Simulation summary

ScTaO4 (space group P1) | DD-r²SCANH | calculated E_gap 5.44 eV
Cr5Ir (space group P4/mmm) | PBEsol+DMFT | maximum PM-phase persistent d-shell moment 0.985 Bohr magnetons | largest instantaneous d-electron local moment 2.302 Bohr magnetons | quasiparticle mass renormalization 1.679
Ti6CSe2 (space group C2/m), -2.4% biaxial strain in the (001) plane | r²SCAN | electronic density of states near the Fermi level (within about 0.2 eV) 0.606 states/eV per atom | ΔE vs. the undeformed cell 13.04 meV/atom | mean in-plane normal stress in the tension-positive convention -6.084 GPa
C10H10At2N2Pd (space group C2/m) | r²SCAN+rVV10 | ρ_calc 3.463 g/cm³ | average nearest-neighbor distance 1.275 angstrom | a-axis lattice constant 7.689 angstrom | cell length b 15.42 angstrom | lattice parameter c 5.551 angstrom | conventional-cell β 94.17 °
Ta3VS6Se2 (space group P3m1) | r²SCAN (remark: doubtful: it includes the strain energy of another functional's geometry) | ΔEf -1.10 eV per atom
B7N3P3As (space group Imm2) | GGA-PBEsol | ΔEf -0.29 eV per atom
SrCaFeN2 (space group C2/m), -2.25% axial strain in the [100] direction | HSE | calculated smallest valence-to-conduction band gap at the same k-point 2.200 eV | maximum site-projected spin moment 3.221 Bohr magnetons | ΔE vs. the undeformed cell 1.132 meV/atom | uniaxial tensile stress (negative in compression) -0.776 GPa
Ga2BiSb (space group P-4m2), P-4m2 ordering, 17% unlike pairs | r²SCAN | calculated E_gap 0.00 eV